Calculated properties

Ta2Nb4Mo3W3 [I4/mmm]
functional: vdW-DF2
density of states within about 0.4 eV of the Fermi energy: 0.732 states/eV per atom

Ta2Rh2In [I4/mmm]
functional: PBEsol
density of states within about 0.4 eV of the Fermi energy: 0.683 states/eV per atom

Sr2Au2Sn [C2/m]
functional: r2SCAN+D3(BJ)
density of states within about 0.4 eV of the Fermi energy: 0.291 states/eV per atom

SrAgZnGa [Cm]
functional: r2SCAN
density of states within about 0.4 eV of the Fermi energy: 0.436 states/eV per atom
maximum zone-centre phonon frequency ω_max of the modelled cell: 193.1 cm^-1

Ta2H [I41/amd]
functional: PBEsol
density of states within about 0.4 eV of the Fermi energy: 0.517 states/eV per atom

Nb4Au3 [P6/mmm]
functional: PBEsol
density of states within about 0.4 eV of the Fermi energy: 0.918 states/eV per atom

LaOsSi3 [Fmm2]
functional: r2SCAN+SOC
density of states within about 0.4 eV of the Fermi energy: 0.356 states/eV per atom

TaRhAuMn [I-4m2]
functional: PBEsol
density of states within about 0.4 eV of the Fermi energy: 0.636 states/eV per atom
polycrystalline shear modulus in the Voigt-Reuss-Hill approximation: 100.8 GPa
isotropic Young's modulus in the Voigt–Reuss–Hill (VRH) scheme: 262.4 GPa
maximum zone-centre phonon frequency ω_max of the modelled cell: 217.6 cm^-1
maximum atom-resolved spin moment: 2.904 μ_B
Hill-averaged Poisson ratio: 0.302

SrRh2Sn2 [Fmmm]
functional: PBEsol
density of states within about 0.4 eV of the Fermi energy: 0.466 states/eV per atom

ZrTiV10 [C2/m]
functional: BEEF-vdW
density of states within about 0.4 eV of the Fermi energy: 1.721 states/eV per atom

Au2CuSbSe4 [I-42m]
functional: vdW-DF2
density of states within about 0.4 eV of the Fermi energy: 0.703 states/eV per atom

Y4In3GaSe2 [Pm]
functional: PBEsol
density of states within about 0.4 eV of the Fermi energy: 0.267 states/eV per atom
polycrystalline shear modulus in the Voigt-Reuss-Hill approximation: 39.31 GPa
isotropic Young's modulus in the Voigt–Reuss–Hill (VRH) scheme: 99.37 GPa
maximum zone-centre phonon frequency ω_max of the modelled cell: 233.6 cm^-1
mixing enthalpy with respect to R-3m Y2Ga2Se and R-3m Y2In2Se: 9.156 meV/atom
Hill-averaged Poisson ratio: 0.264